DFT results

Zn-doped Σ7 (321)[1̄11] symmetric tilt grain boundary in bcc Mo (one segregated atom for every 0.93 nm² of boundary) was studied in RPBE (remark: only its sign in r2SCAN was checked against measurements), where its Rice-Wang change in the work of separation per solute atom (negative if embrittling) (solute at its most stable site on either fracture surface) equals -0.81 eV. Within DFT-PBEsol, aluminum impurity at the CSL Σ3 (112)[11̄0] symmetric tilt boundary in face-centred cubic copper (one segregated atom for every 0.63 nm² of boundary) (remark: only its sign in r2SCAN was checked against measurements) is found to have a Rice-Wang change in the work of separation per solute atom (negative if embrittling) (solute at its most stable site on either fracture surface) of -0.08 eV.